Computed values

formula	space group	method	result
K2FeO4	P-3m1	r2SCAN	net spin moment 0.00 μB/atom
Ti3Ta2Al12Si3	I4/mmm, #139	PBE	incompressibility 122 GPa